First-principles data

According to PBE, triclinic Pb₃I₅Br (space group P-1) has a density of 3.70 g cm⁻³, an E_compound − E_competing phases of 18 meV/atom and a cohesive energy (E_coh) of 2.56 eV per atom. According to r2SCAN, cubic NaBeF₃ (sodium trifluoroberyllate) (space group Pm-3m) has a computed lowest direct bandgap of 9.53 eV. According to HSE06, Cs2S2O6 (space group P63mc) has a computed bandgap of 7.05 eV. At the Slack's formula on r²SCAN's elastic constants level, Li5Ca3MnN6 (space group P31m) shows a lattice thermal conductivity at 300 K from the Slack model of 10.5 W m⁻¹ K⁻¹. According to r2SCAN, tetragonal TaFeC (space group P4/nmm) has a largest site-resolved magnetic moment of 2.66 Bohr magnetons, a μ0M of 0.00 T, a Fermi-level spin polarization magnitude of 0.0 % and an energy gain of the FM state over the most stable alternative spin configuration of -11 meV per magnetic atom. At the PBE level, Bi4MnS7 (space group C2/m) shows a largest site-resolved magnetic moment of 4.11 Bohr magnetons, a μ0M of 0.00 T and an energy gain of the FM state over the most stable alternative spin configuration of -31 meV per magnetic atom. According to rev-vdW-DF2, elpasolite CABB has a volume of 36.0 Å3/atom. At the r2SCAN level, Li14Si3O13 (space group C2) shows a volume of 9.0 Å3/atom. At the PBE level, triclinic Ca₂Hf₅O₁₂ (space group P1) shows a volume of 12.7 Å3/atom. According to r²SCAN+D4, monoclinic (SCl₂F)(AsF₆) (space group P2₁) has a density of 2.84 g cm⁻³ and an E_compound − E_competing phases of 18 meV/atom. At the r2SCAN level, monoclinic Mg₂Cu₂ZnSi (space group C2/m) shows a density of 5.12 g cm⁻³, an E_compound − E_competing phases of 45 meV/atom, a cohesive energy (E_coh) of 3.06 eV per atom and a DOS(EF) of 0.22 per eV per atom. At the r2SCAN level, trigonal BaRuOsO₆ (space group P312) shows a volume of 15.1 Å3/atom. According to r2SCAN, Li3Zn2ScS5 (space group P3m1) has a computed lowest direct bandgap of 2.48 eV. At the HSE06+D3 level, tetragonal BiPS₄ (bismuth thiophosphate) (space group P4/nbm) shows a total magnetic moment per atom of 0.00 μ_B/atom. According to HSEsol, CsSn2Br5 (space group I4/mcm) has a heat of formation of -1.13 eV per atom. At the r²SCAN+U fit to orders, Monte Carlo level, NaFeO2 (space group Pna21) (transition: Néel) shows an antiferromagnetic ordering temperature T_N by total-energy mapping of 711 K. In experiments on it, the Néel temperature is 723 K (β, weak ferromagnetism sets in at same temperature). At the r²SCAN+rVV10 level, trigonal LaC₉ (space group P-3m1) shows a volume of 10.4 Å3/atom. At the r²SCAN+rVV10 level, triclinic CuFeOF₃ (space group P-1) shows a computed bandgap of 1.28 eV. According to GW (G0W0 from r²SCAN), SrO2 (space group I4/mmm) (start: r²SCAN) has a computed bandgap of 5.92 eV. At the PBE level, cubic Cs₆Na₂Sn (space group Fm-3m) shows a total magnetic moment per atom of 0.00 μ_B/atom. At the r2SCAN level, rhombohedral RbIO₃ (rubidium iodate) (space group R3m) shows a total magnetic moment per atom of 0.00 μ_B/atom. At the r2SCAN level, orthorhombic Ba₂Mn₃CdAs₄ (space group C222) shows a volume of 24.3 Å3/atom. At the r2SCAN level, CsLaHf2O6 (space group Cmmm) shows a total magnetic moment per atom of 0.00 μ_B/atom. At the r2SCAN level, tetragonal Ca₂LaMg (space group P4/mmm) shows a largest site-resolved magnetic moment of 0.12 Bohr magnetons, a μ0M of 0.04 T, a Fermi-level spin polarization magnitude of 3 % and an energy gain of the FM state over the most stable alternative spin configuration of 13 meV per magnetic atom. According to HSE06, LiTaTeO6 (space group R3) has a computed lowest direct bandgap of 4.61 eV. At the r²SCAN+U+rVV10 level, cubic Ag₂MnCl₄ (space group Fd-3m) shows a total magnetic moment per atom of 0.00 μ_B/atom. At the r2SCAN level, monoclinic TiRe₂O₆ (space group C2/m) shows a largest site-resolved magnetic moment of 0.48 Bohr magnetons, a μ0M of 0.00 T and an energy gain of the FM state over the most stable alternative spin configuration of -75 meV per magnetic atom. At the r2SCAN level, monoclinic HfVAl (space group Cm) shows a density of 8.26 g cm⁻³, a cohesive energy (E_coh) of 5.18 eV per atom and a DOS(EF) of 0.686 per eV per atom. According to r2SCAN, hexagonal EuNiP (space group P6₃/mmc) has a total magnetic moment per atom of 2.20 μ_B/atom. According to r2SCAN, rhombohedral LiDySe₂ (space group R-3m) has a density of 5.88 g cm⁻³ and an E_compound − E_competing phases of -54 meV/atom. At the r²SCAN+U level, Co2CrSbO6 (space group R3) shows a heat of formation of -1.71 eV per atom. According to HSE06, Li4Ba3Si2N6 (space group C2/m) has a computed lowest direct bandgap of 2.71 eV.